Crystal; Symmetry; Case; experiment; Theory; Remark; m_e* [m_e]
Li2MnF4; Cmmm; -; -; DFT (PBEsol); doubtful; 3.94
ramsdellite titania; Pnma; -; TiO2 (anatase, I41/amd): electron mass = 1 m_e (approximate); revTPSS; -; 2.37
lithium hexafluorostannate; P-31m; +1% [11-20] uniaxial strain; -; r2SCAN meta-GGA; -; 0.79
Mg3ZnO4; Imm2; -; -; rSCAN; -; 0.33